Ti<sub>2</sub>Mo<sub>2</sub>Ru (I4/mmm, No. 139), uniaxial [100] strain of -1.2%
functional: r²SCAN
mean atomic volume: 15.1 Å^3/atom

CSe<sub>2</sub> (Pa-3, No. 205)
functional: LDA
mean atomic volume: 25.8 Å^3/atom